{"formula": "Fe-Co-Ni compound FeCoNi6", "sg": "Cmcm, no. 63", "case": "+0.5% equibiaxial strain in (010)", "xc": "PBEsol", "net spin moment [Bohr magnetons per atom]": 1.0}
{"formula": "AlGa4NP4", "sg": "P1, no. 1", "case": "-2.4% (001) biaxial strain, out-of-plane dimension fixed", "xc": "GFN1-xTB (tight binding)", "strain energy [meV per atom]": 12.95, "mean in-plane stress (negative in compression) [GPa]": -4.500}